Computed values

[PBE+U] K2Ni2O3 in P43212: enthalpy of formation = -1.16 eV/atom
[PET-OMAD-S (machine-learned potential)] Sc3Cu2Li in P4/mmm: enthalpy of formation = -0.12 eV/atom
[r²SCAN] LaAlGeN2O2 in P3m1: enthalpy of formation = -1.31 eV/atom
[GGA-PBEsol] Ba3RuS6 in R-3c: enthalpy of formation = -1.23 eV/atom
[r²SCAN] MoPtTi in Cmmm: enthalpy of formation = -0.47 eV/atom
[PET-OMat-S (machine-learned potential)] ordered HgGeP0.5As1.5 in C2: enthalpy of formation = 0.05 eV/atom
[GGA-PBEsol] ordered La4PTe2Se0.5S0.5 in C2/m: enthalpy of formation = -1.78 eV/atom
[WC] PtCuAl in Imma (remark: doubtful: it includes the strain energy of another functional's geometry): enthalpy of formation = -0.43 eV/atom
[PET-OMat-S (machine-learned potential)] In4Co in Ibam: enthalpy of formation = 0.01 eV/atom
[SevenNet-l3i5 (machine-learned potential)] Sc2FeAl4Ga2 in I4/mmm: enthalpy of formation = -0.50 eV/atom
[GGA-PBEsol] Ir3Co4Pt in P4mm: enthalpy of formation = 0.08 eV/atom
[PET-MAD-S 1.6 (machine-learned potential)] Zr3CuAs in Cmcm: enthalpy of formation = -0.49 eV/atom
[r²SCAN] CdPbHg4Zn2Te8 in Cm: enthalpy of formation = -0.31 eV/atom
[GGA-PBEsol] TiMoSi2C4 in P3m1: enthalpy of formation = 0.12 eV/atom
[GGA-PBEsol] CaEu2Al6Ge6 in P-31m: enthalpy of formation = -0.45 eV/atom
[MACE-MPA-0 (machine-learned potential)] ordered In0.5Al0.5BAs2 in I-42m: enthalpy of formation = 0.05 eV/atom